Crystal	Space group	System	Functional	Remark	Result
NpPd2Si2 (neptunium palladium silicide)	I4/mmm, tetragonal	biaxially strained by +1.2% in the (110) plane	r2SCAN-L	not the ground state	density of states N(E) averaged over approximately E_F ± 0.2 eV 0.859 states/eV per atom; spin polarization near the Fermi level 23.77 %; maximum site-projected spin moment 3.643 Bohr magnetons
CoPdAuAgSn4	Cm	-	DFT (PBEsol)	-	density of states N(E) averaged over approximately E_F ± 0.2 eV 0.531 states/eV per atom
Mg4InSe5 (magnesium indium selenide)	I4/mmm, tetragonal	-	DFT (r2SCAN)	-	density of states N(E) averaged over approximately E_F ± 0.2 eV 0.059 states/eV per atom
Ni2Se3 (nickel selenide)	R-3, rhombohedral	biaxially strained by -1% in the (0001) plane	DFT (PBEsol)	-	density of states N(E) averaged over approximately E_F ± 0.2 eV 0.570 states/eV per atom; strain energy 1.981 meV atom⁻¹; average in-plane normal stress (+ tensile, − compressive) -1.778 GPa